First-principles data

## tetragonal V₂IrSi₂ in P4/mbm, no. 127
DFT-r2SCAN results
shortest Ir–Si bond length: 2.34 angstrom
shortest V–Si bond length: 2.55 angstrom

## orthorhombic Fr₂NaInBi₂ in Ibam, no. 72
r2SCAN+rVV10 results
shortest In–Bi bond length: 3.00 angstrom
shortest Na–Bi bond length: 3.27 angstrom
shortest Fr–Bi bond length: 3.91 angstrom

## hexagonal SrBi₄Si₃O₁₃ in P6₃, no. 173
DFT-r2SCAN results
shortest Si–O bond length: 1.62 angstrom
shortest Bi–O bond length: 2.19 angstrom
shortest Sr–O bond length: 2.57 angstrom

## rhombohedral Y₄Cu₂AgAl in R3̄m, no. 166
DFT-r2SCAN results
shortest Y–Cu bond length: 2.99 angstrom
shortest Y–Ag bond length: 3.06 angstrom
shortest Y–Al bond length: 3.08 angstrom

## tetragonal YTh₄S₅ in I4/m, no. 87
DFT-r2SCAN results
shortest Y–S bond length: 2.76 angstrom
shortest Th–S bond length: 2.85 angstrom

## cubic La₆Mg₂₃Se in Fm3̄m, no. 225
DFT-r2SCAN results
nearest-neighbour spacing d(Mg–Mg): 2.99 angstrom
shortest La–Se bond length: 3.05 angstrom

## tetragonal BaMg₂F₆ in P4/mmm, no. 123
DFT-r2SCAN results
shortest Mg–F bond length: 1.86 angstrom
shortest Ba–F bond length: 2.74 angstrom

## monoclinic Ag₈Zn₄In in C2/m, no. 12
DFT-r2SCAN results
nearest-neighbour spacing d(Zn–Zn): 2.63 angstrom
shortest Ag–Zn bond length: 2.70 angstrom
nearest-neighbour spacing d(Ag–Ag): 2.81 angstrom
shortest Ag–In bond length: 2.89 angstrom

## Pd2Au6Al in C2/m
DFT-r2SCAN results
shortest Pd–Al bond length: 2.51 angstrom
shortest Au–Al bond length: 2.70 angstrom
shortest Pd–Au bond length: 2.80 angstrom

## Ba3Al2Si4 in C2/m
DFT-r2SCAN results
nearest-neighbour spacing d(Si–Si): 2.39 angstrom
shortest Al–Si bond length: 2.46 angstrom
shortest Ba–Si bond length: 3.44 angstrom

## cubic PuCoSb in F4̄3m, no. 216
DFT-r2SCAN results
shortest Co–Sb bond length: 2.77 angstrom
shortest Pu–Co bond length: 2.77 angstrom

## monoclinic YBS₃O₁₂ in C2/c, no. 15
DFT-r2SCAN results
shortest S–O bond length: 1.44 angstrom
shortest B–O bond length: 1.45 angstrom
shortest Y–O bond length: 2.25 angstrom

## orthorhombic Ba₂Ga₅Ge in Cmcm, no. 63
DFT-r2SCAN results
nearest-neighbour spacing d(Ga–Ga): 2.46 angstrom
shortest Ga–Ge bond length: 2.58 angstrom
shortest Ba–Ga bond length: 3.37 angstrom

## monoclinic Rh₃PdSn₄ in Pm, no. 6
DFT-r2SCAN results
shortest Rh–Sn bond length: 2.62 angstrom
shortest Pd–Sn bond length: 2.67 angstrom

## monoclinic RbCuHfTe₃ in P2₁/m, no. 11
r2SCAN+rVV10 results
shortest Cu–Te bond length: 2.61 angstrom
shortest Hf–Te bond length: 2.79 angstrom
shortest Rb–Te bond length: 3.58 angstrom

## hexagonal Ca₃CuIn₃Sn₂ in P6̄2m, no. 189
DFT-r2SCAN results
shortest Cu–In bond length: 2.88 angstrom
shortest In–Sn bond length: 3.00 angstrom
shortest Ca–Cu bond length: 3.09 angstrom

## orthorhombic Ba₃Y₂H₂O₅ in Imm2, no. 44
DFT-r2SCAN results
shortest Y–O bond length: 2.16 angstrom
shortest Y–H bond length: 2.49 angstrom
shortest Ba–O bond length: 2.68 angstrom

## tetragonal Sr₂YRh₄Sb₃ in P4̄m2, no. 115
DFT-r2SCAN results
shortest Rh–Sb bond length: 2.59 angstrom
shortest Y–Rh bond length: 2.76 angstrom
shortest Sr–Sb bond length: 3.38 angstrom

## cubic Co₇Ni in Fm3̄m, no. 225
DFT-r2SCAN results
nearest-neighbour spacing d(Co–Co): 2.48 angstrom
shortest Co–Ni bond length: 2.48 angstrom

## hexagonal KCaBO₃ in P6₃/mmc, no. 194
DFT-r2SCAN results
shortest B–O bond length: 1.39 angstrom
shortest Ca–O bond length: 2.36 angstrom
shortest K–O bond length: 2.74 angstrom

## AcAgTeSe in R-3m
r2SCAN+rVV10 results
shortest Ag–Te bond length: 2.91 angstrom
shortest Ac–Se bond length: 3.00 angstrom

## orthorhombic Au₂Zn₂Al in Pmmn, no. 59
DFT-r2SCAN results
shortest Au–Zn bond length: 2.58 angstrom
shortest Au–Al bond length: 2.59 angstrom

## monoclinic Sc₂NiPtAs₂ in Pm, no. 6
DFT-r2SCAN results
shortest Ni–As bond length: 2.47 angstrom
shortest Sc–Ni bond length: 2.52 angstrom
shortest Pt–As bond length: 2.60 angstrom

## Sr3TiTa2O9 in C2/m
r2SCAN+U results
shortest Ta–O bond length: 1.95 angstrom
shortest Ti–O bond length: 1.99 angstrom
shortest Sr–O bond length: 2.79 angstrom